Calculations on a neutral Sn atom on Si's site in H-terminated Si(111) (surface cell area 1.15 nm²) with rev-vdW-DF2//r2SCAN+rVV10 (remark: r2SCAN+rVV10 missed its lab check) yield a segregation energy from the eighth atomic layer to the top atomic layer (negative if favourable) of 0.09 eV, a segregation energy from the eighth atomic layer to the second atomic layer (negative if favourable) of -0.05 eV, a segregation energy from the eighth atomic layer to the third atomic layer (negative if favourable) of -0.09 eV and a segregation energy from the eighth atomic layer to the fourth atomic layer (negative if favourable) of -0.02 eV.

With rev-vdW-DF2//r2SCAN+rVV10, we obtain for a neutral Sn atom on Ge's site in H-covered Ge(111) (1.25 nm² cell) (remark: r2SCAN+rVV10 missed its lab check) a segregation energy from the eighth atomic layer to the top atomic layer (negative if favourable) of 0.07 eV, a segregation energy from the eighth atomic layer to the second atomic layer (negative if favourable) of -0.02 eV, a segregation energy from the eighth atomic layer to the third atomic layer (negative if favourable) of -0.04 eV and a segregation energy from the eighth atomic layer to the fourth atomic layer (negative if favourable) of -0.01 eV.

With r2SCAN+rVV10, we obtain for a neutral As atom on Si's site in H-covered Si(111) (1.15 nm² cell) (remark: this method missed its lab check) a segregation energy from the eighth atomic layer to the top atomic layer (negative if favourable) of 0.38 eV, a segregation energy from the eighth atomic layer to the second atomic layer (negative if favourable) of 0.06 eV, a segregation energy from the eighth atomic layer to the third atomic layer (negative if favourable) of 0.06 eV, a segregation energy from the eighth atomic layer to the fourth atomic layer (negative if favourable) of 0.02 eV and a segregation energy from the eighth atomic layer to the top atomic layer, with that site's H gone to the gas as ½ H2 (negative if favourable) of -0.70 eV.

With rev-vdW-DF2//r2SCAN+rVV10, we obtain for a neutral Bi atom on As's site in pristine GaAs(001) c(4×4)β (surface cell area 1.28 nm²) (remark: r2SCAN+rVV10 missed its lab check) a segregation energy from the eighth atomic layer to the top atomic layer (negative if favourable) of -1.35 eV, a segregation energy from the eighth atomic layer to the second atomic layer (a fourfold site next to two anions) (negative if favourable) of -0.59 eV, a segregation energy from the eighth atomic layer to the second atomic layer (a threefold site next to one anion) (negative if favourable) of -0.96 eV, a segregation energy from the eighth atomic layer to the fourth atomic layer (negative if favourable) of -0.24 eV and a segregation energy from the eighth atomic layer to the sixth atomic layer (negative if favourable) of 0.03 eV.

With rev-vdW-DF2//r2SCAN+rVV10, we obtain for a neutral Sn atom on C's site in H-covered diamond(111) (0.88 nm² surface cell) (remark: r2SCAN+rVV10 missed its lab check; includes a rearrangement of the surface) a segregation energy from the eighth atomic layer to the top atomic layer (negative if favourable) of -6.69 eV, a segregation energy from the eighth atomic layer to the second atomic layer (negative if favourable) of -4.16 eV, a segregation energy from the eighth atomic layer to the third atomic layer (negative if favourable) of -1.75 eV and a segregation energy from the eighth atomic layer to the fourth atomic layer (negative if favourable) of -0.34 eV.